HSE06 ΔSCF on r²SCAN+rVV10 geometries predicts that a surface O atom (bonded to H and Si, and to Al of the adsorbate; donating an H bond to O; 0.1 Å below the adsorbate-free surface's top heavy atom) beside the adsorbed product of the step Al-O-H* + Hf(NMe2)4 → Al-O-Hf(NMe2)3* + HNMe2 (earlier: AlMe3 monomer binds at O-H and loses Me as CH4, then H2O replaces the grafted group's Me with OH, releasing CH4 (twice)) on α-cristobalite SiO2(101) with 4.9 single silanols per nm² (coverage 0.61 per nm²) (remark: its lab check passed, but had no case like this; the product may have lower forms) has an O 1s binding energy (referenced to the vacuum level of the adsorbate-free surface, calibrated to one measured line) of 539.97 eV and an O 1s binding energy shift relative to the substrate peak of 2.02 eV.
r²SCAN+rVV10 gives polar orthorhombic (Pca21) ZrO2 with Ti on 18.8% of the cation sites (stress-free, one quasi-random Zr26Ti6O64 cell, uniform polarization reversal with oxygen crossing the cation planes, through Pbcm) (remark: not checked against measurements) a ferroelectric switching energy barrier of 91.1 meV per formula unit, a ΔE between final and initial polarization states, E_final − E_initial, with dopants kept on their original sites of -1.2 meV per formula unit and a half of the polarisation reversal 2P_s along the c-axis of 73.0 μC cm⁻².
optB88-vdW//r²SCAN+rVV10 gives the reaction MoF6 → MoF5* + F* at a full inhibitor layer of acetic acid (bound by AcOH + NH2* → C2H3O2* + NH3; 4.3 per nm²) on amorphous Si3N4 with 4.3 NH2 and 4.3 NH per nm² (1.16 nm² cell) (remark: not checked against measurements; from a constrained structure, not a true saddle; its edge-sharing tetrahedra may be unusually reactive; one patch of a glass that a learned potential made; the slab has a lower form) a ΔE_TS (vs. separated reactants) of -0.14 eV, a transition-state energy relative to the adsorbed state of 0.56 eV and a ΔE_TS = E_TS(with inhibitor) − E_TS(without inhibitor), best site on each surface of 0.46 eV.
r²SCAN-D4/SMD//B3LYP-D4 gives the aqueous cleavage of the Ge-O bond of GeCl(OH)2-OGeH3 (a cluster model of GeO2) by F⁻ (3 further explicit waters, etchant at 1 mol/L, associative path) (remark: this method missed its lab check) an overall free-energy barrier ΔG‡ (25 °C, largest climb from the reactants or any earlier minimum) of 47.5 kJ mol⁻¹ and a log10 k (Eyring, per bond, k in s⁻¹, 25 °C, 1 M etchant) of 4.5.
transition-state theory on r²SCAN+rVV10 gives (benzene)(1,3-cyclohexadiene)ruthenium adsorbed on amorphous TiO₂ with 4.1 OH/nm² (1.46 nm² cell) (remark: not checked against measurements; one patch of a glass that a learned potential made) an Arrhenius E_des for intact molecular desorption at 250 °C of 0.99 eV, a base-10 logarithm of the Arrhenius A factor for non-dissociative desorption in s⁻¹ at 250 °C of 17.8, a base-10 logarithm of the rate constant for desorption of the intact molecule in s⁻¹ at 150 °C of 6.0, a base-10 logarithm of the rate constant for desorption of the intact molecule in s⁻¹ at 250 °C of 8.3, a base-10 logarithm of the rate constant for desorption of the intact molecule in s⁻¹ at 350 °C of 9.8 and a base-10 logarithm of the rate constant for desorption of the intact molecule in s⁻¹ at 450 °C of 10.9.
a mean-field microkinetic model on r²SCAN+rVV10//rev-vdW-DF2 (worse than guessing on published processes) gives thermal ALD of Ru on Ru(0001) from Ru3(CO)12, then O3, then H2 (doses: 10 Pa for 2 s then 100 Pa for 10 s then 100 Pa for 10 s, with 5 s purges) (remark: this model missed its lab check; the model has no sink for the precursor's carbon, so any that stays limits growth) a T_low of the atomic layer deposition window, scanned from 50 to 400 °C of 100 °C.
HSE06 on r²SCAN geometries predicts that an O atom (bonded to 1 In and 2 Ga; 3.19 Å from the defect) at interstitial H (charge -1; as a hydroxyl; nearest metals Ga at 2.4 Å, In at 2.5 Å, Ga at 2.8 Å, Ga at 2.9 Å and In at 3.0 Å) in amorphous InGaZnO_x (In/Ga/Zn molar ratio 1/2/1) (remark: such values missed their lab check; a learned potential made the glass; it may ionize in a larger cell; metals trap two of the electrons, and in HSE06 such forms are almost never as stable as charge +1; includes a lasting rearrangement of the glass) has a ¹⁷O quadrupole coupling C_Q (eQV_zz/h) of 6.37 MHz.
DFT-PBEsol gives the band of the rock of CH3 bonded to N (mixed with the antisymmetric deformation of CH3 bonded to N; the highest in wavenumber of 3 such; 3 modes per cell) at the reacting site after the step Si-H* + Hf(NMe2)4 → Si-Hf(NMe2)3* + HNMe2 on Si0.5Ge0.5(100)-(2×1), with one H on each dimer atom (1.2 nm² cell) (remark: not checked against measurements; one random arrangement of the alloy; the product may have lower forms; rough, from few k-points) an in-plane IR intensity per cell (x + y) of 150 km/mol.
transition-state theory on rev-vdW-DF2//r²SCAN+rVV10 gives the reaction O-H* + MoO2Cl2 → O-MoO2Cl* + HCl at a full inhibitor layer of butyl(dimethylamino)dimethylsilane (bound by SiMe2(nBu)(NMe2) + H* → SiC6H15* + C2H7N; 2.7 per nm²) on amorphous Al₂O₃ with 7.2 OH/nm² (1.11 nm² cell, gas at 10 Pa) (remark: not checked against measurements; one patch of a glass that a learned potential made; the slab has a lower form; with estimated vibrations) a log10 of the site-normalised net rate (s⁻¹) at 250 °C, parallel reactions not considered of -15.5, a log10 of the site-normalised net rate (s⁻¹) at 400 °C, parallel reactions not considered of -12.3 and a log10 of the site-normalised net rate (s⁻¹) at 550 °C, parallel reactions not considered of -10.2.
harmonic transition-state theory on RPBE//rev-vdW-DF2 gives the elementary step CH₃CCHCCH₃* → CH₃CCHCCH₂* + H* on the Al-terminated (001) surface of θ-phase CuAl₂ at a preadsorbed O coverage of 10.9 nm⁻² (1.46 nm² cell) (remark: the surface itself rearranges; the layer rearranges into a higher form than its reference, and a lower one may exist; the layer has a lower arrangement that the search missed; the barrier may be too high, as the path starts above the reactants' lowest state; may include a further rebuilding of the surface) a log10 of the reverse rate constant in s⁻¹ at 300 °C, per site at unit coverages of -7.4.
RPBE + a Boltzmann size-effect model predicts that Ag₂SrSi₂ (space group No. 139) (averaged over orientations, single crystal with fully diffuse surfaces) (remark: not checked against measurements; its bulk resistivity comes from a calculation that missed its lab check) has a 295 K resistivity of a 5 nm-thick film of 26.7 micro-ohm cm, a 295 K resistivity of a 10 nm-thick film of 19.5 micro-ohm cm, a 295 K resistivity of a 20 nm-thick film of 15.5 micro-ohm cm and a 295 K resistivity of a 50 nm-thick film of 13.1 micro-ohm cm.
ωB97X-D3(BJ) gives the pre-reaction complex of the gas-phase protolysis AlH(CH₃)₂ + HCOOH → AlH(HCOO)(CH₃) + CH₄ (singlet) an Al-C internuclear distance for the bond broken in going from reactants to products of 2.01 Å, a Mayer bond index of the Al-C bond that the reaction cleaves of 0.91, a H-O internuclear distance for the bond broken in going from reactants to products of 1.00 Å, a Mayer bond index of the H-O bond that the reaction cleaves of 0.87, a separation of the aluminum and oxygen atoms between which the reaction forms a bond of 1.99 Å and a Mayer bond order of the Al–O bond formed in the reaction of 0.46.
LAK + Boltzmann transport with a constant mean free path gives Pd₂MgCa₂ (space group No. 71) (r2SCAN structure, axes a < b < c) (remark: not checked against measurements) a Δρ_⊥/ρ_0 (orbital, averaged over three axes, Bλ = 100 T·nm) of 1.4 %, a Δρ_⊥/ρ_0 (orbital, averaged over three axes, Bλ = 1000 T·nm) of 33 %, a longitudinal orbital MR (three-axis average, field × mean free path = 100 T nm) of 0.79 % and a longitudinal orbital MR (three-axis average, field × mean free path = 1000 T nm) of 14 %.
scalar-relativistic r²SCAN gives an isolated pair of neutral Mo and Rh atoms (lowest electronic state found, classical scattering by the repulsive part of the potential, by centre-of-mass energy) (remark: not checked against measurements) a cross section for momentum transfer at an energy of 100 eV of 4.45 Å², a cross section for momentum transfer at an energy of 300 eV of 3.00 Å², a cross section for momentum transfer at an energy of 1000 eV of 1.78 Å² and a cross section for momentum transfer at an energy of 3000 eV of 0.956 Å².
r²SCAN+rVV10 on rescaled rev-vdW-DF2 geometries predicts that a δ-Ni₂Si(100) slab with one atom of its terminating Ni plane replaced by Si (axes b < a < c) (remark: the same calculation in rev-vdW-DF2 missed its lab check on pure metals; the clean slab may be magnetic) has a Si_Ni defect formation energy (μ_Si from solid Si, μ_Ni from ferromagnetic bulk Ni) of -0.16 eV.
dielectric-dependent r²SCAN hybrid on r²SCAN geometries gives the Lomer edge dislocation in C (space group Fd-3m) (Burgers vector 1/2⟨110⟩, line along ⟨110⟩, glide plane (001), core structure: 5/7 ring, dipole array with cores 12 Å apart) (remark: the same calculation in HSE06 missed its lab check; the crystal between the cell's cores is strongly sheared) a HOMO position above bulk E_v, bulk bandgap 5.59 eV of 0.03 eV and an E_LUMO − E_VBM(bulk) (bulk E_g = 5.59 eV) of 4.74 eV.
B2GP-PLYP-D3(BJ)//ωB97X-D3(BJ) gives the gas-phase dissociation BF2(OH2) → BF(OH2) + F (remark: not checked against measurements; a ligand is only loosely held, with no true bond) a ΔE_diss(0 K) of 5.06 eV.
DFT-HSE06 predicts that the point defect Mn_Hf in monoclinic hafnia (in its lowest form at each charge) (remark: not checked against measurements) has a charge-state transition level (-/0) referenced to the VBM of 1.91 eV, a ∂(ε(0/-1) − E_VBM)/∂P of 33 meV/GPa and a d(E_C − E_T)/dp, 0/-1 level of -33 meV/GPa.
dielectric-dependent range-separated hybrid r²SCAN predicts that C_Se defect in a free-standing GaSe monolayer (remark: the defect holds the carrier little better than the perfect sheet does; such values missed their lab check) has a charge-state transition level (+/2+) referenced to the VBM of -0.06 eV, a charge-state transition level (+/2+) under the CBM of 3.80 eV, a (+2/+1) charge transition level relative to the vacuum level of -6.85 eV, a charge-state transition level (2-/-) referenced to the VBM of 3.80 eV, a charge-state transition level (2-/-) under the CBM of -0.06 eV and a (-1/-2) charge transition level relative to the vacuum level of -3.00 eV.
HSE06 on r²SCAN geometries predicts that a Ga atom (bonded to 4 O; 3.78 Å from the defect) at an O vacancy holding one H (charge -1; as H on metal; the missing O was bonded to 1 In and 2 Zn; nearest metals In at 1.7 Å, Zn at 1.8 Å, Zn at 1.9 Å, Zn at 2.5 Å and Zn at 3.2 Å) in low-density non-crystalline InGaZnO₄ (mass density 5.24 g/cm³) (remark: such values missed their lab check; a learned potential made the glass; metals trap two of the electrons, and in HSE06 such forms are almost never as stable as charge +1) has a C_Q (e²qQ/h) of ⁷¹Ga of 14.6 MHz.
r²SCAN-D4//ωB97X-D3(BJ) predicts that the gas-phase dissociation Mo(CO)(NO) → Mo(CO) + NO (remark: not checked against measurements; a ground state's spin is unsure) has a ΔE_diss(0 K) of 3.25 eV.
ωB97M-V//ωB97X-D3(BJ) gives gaseous Rh(NO) (name: nitrosylrhodium) a rhodium 5s content of the orbital containing the added electron in the relaxed negative ion of 65 %, a nitrogen 2p content of the orbital containing the added electron in the relaxed negative ion of 6 %, a rhodium 4d content of the orbital containing the added electron in the relaxed negative ion of 4 %, a contribution from outside the free atoms' occupied shells to the extra electron's orbital in the optimised anion of 17 % and a root-mean-square (RMS) radius of the orbital occupied by the extra electron in the geometry-optimized anion of 2.4 Å.
RPBE on r²SCAN geometries predicts that an B atom inserted into amorphous TaN (relaxed from the largest voids, mean over sites) (remark: the same calculation in r2SCAN missed its lab check; a learned potential made the glass; single hops understate the barrier to diffusion) has a minimum single-hop barrier of 0.99 eV and an insertion energy at the transition state of the easiest hop, with respect to bulk B of 1.57 eV.
r²SCAN-D4//ωB97X-D3(BJ) predicts that the gas-phase dissociation GeH2FCl → GeH2Cl + F (remark: not checked against measurements) has a ΔE_diss(0 K) of 5.30 eV.
DFT-HSE06 gives Hf on W's site in 2H-WS2 (space group P63/mmc) (with the pure elements as reservoirs) (remark: a hybrid suits this metal reservoir poorly; not checked against measurements) a formation energy for E_F in the middle of the band gap of -1.32 eV, a thermodynamically stable charge state at E_F = E_VBM + E_g/2 of -2 e, an E_f(q = 0, E_F = E_VBM) of -0.73 eV, an E_f(q = -1, E_F = E_VBM) of -0.51 eV and an E_f(q = -2, E_F = E_VBM) of 0.27 eV.
transition-state theory on rev-vdW-DF2//r²SCAN+rVV10 gives the reaction EtOH → C2H5O* + H* (by C-H scission; EtOH = ethanol) on Pt (111), bare (1.07 nm² cell, gas at 10 Pa) (remark: this method missed its lab check on sticking probabilities; assumes that the H is carried off; its electronic state is in doubt) a log10 of the site-normalised net rate (s⁻¹) at 150 °C, parallel reactions not considered of 2.5, a log10 of the site-normalised net rate (s⁻¹) at 250 °C, parallel reactions not considered of 2.2, a log10 of the site-normalised net rate (s⁻¹) at 350 °C, parallel reactions not considered of 2.1 and a log10 of the site-normalised net rate (s⁻¹) at 450 °C, parallel reactions not considered of 2.0.
transition-state theory on r²SCAN+rVV10 gives the ligand transfer Cl* + Zn(C2H5)2 → C2H5* + ZnCl(C2H5), which hands C2H5 to a top Cu atom (originally bonded to 4 Cl) on CuCl2(001) (1.67 nm² cell) (remark: this method missed its lab check on barriers; a barrierless path may exist; a higher saddle may lie on the way; a lower magnetic state may exist; a spin crossing wasn't calculated; its electronic state is in doubt; the products lie above the transition state) a log10(k/s⁻¹) from the adsorbed state at 150 °C of 1.7, a log10(k/s⁻¹) from the adsorbed state at 250 °C of 3.8 and a log10(k/s⁻¹) from the adsorbed state at 350 °C of 5.2.
DD-r²SCAN gives the point defect S_O in m-zirconium dioxide (in its lowest form at each charge) (remark: not checked against measurements) a defect relaxation volume in charge state -1 at E_F = E_VBM of 5.3 Å³ and a relaxation volume of the defect with charge -1, electron chemical potential at the CBM of 5.0 Å³.
r²SCAN-D4//ωB97X-D3(BJ) gives the gas-phase dissociation Nb(NtBu)H → NbH + NtBu (remark: not checked against measurements) a ΔE_diss(0 K) of 5.24 eV.
LAK on r²SCAN geometries predicts that an O atom (of a hydroxyl; neighbours Ga at 1.89 Å (which has 5 O), Ga at 1.94 Å (5 O); H at 0.987 Å; 0.99 Å from the defect) at an O vacancy holding two H (charge +2; as one H on metal and a hydroxyl; the missing O was bonded to 1 Ga and 3 Zn; nearest metals Ga at 1.7 Å, Zn at 2.1 Å, Zn at 2.2 Å, Zn at 2.7 Å and Ga at 3.0 Å) in amorphous In-Ga-Zn oxide (In:Ga:Zn = 1:3:2) (remark: such values missed their lab check; a learned potential made the glass; includes a lasting rearrangement of the glass) has a ¹⁷O quadrupole coupling C_Q (eQV_zz/h) of 7.60 MHz and an asymmetry parameter η of the electric field gradient tensor of 0.54.
DFT-r2SCAN predicts that V_Al-V_Ti divacancy in TiAl₂ (space group No. 65) (with the a axis shorter than b) (remark: not checked against measurements; a lower path may exist; uses lower magnetic states in which it wasn't relaxed) has a migration volume along c of 2.5 Å³, a Vineyard attempt frequency along c of 16 THz and an absolute value of the imaginary vibrational frequency at the transition state for the jump along the c axis of 2.5 THz.
a mean-field microkinetic model on RPBE//rev-vdW-DF2 (worse than guessing on published processes) predicts that thermal ALD of WSi2 on Si-terminated tetragonal WSi2(112) from WCl5, then SiHCl3, then H2 (doses: 10 Pa for 2 s then 100 Pa for 10 s then 100 Pa for 10 s, with 5 s purges) (remark: this model missed its lab check; some by-products' volatility is assumed; saturation is unsure, as dense layers rebuild the surface; no growth of WSi2; that may be false, as this functional puts deposition too far uphill) has a net per-cycle Si growth at 300 °C of -0.12 atoms/nm² and a net per-cycle W growth at 300 °C of -0.057 atoms/nm².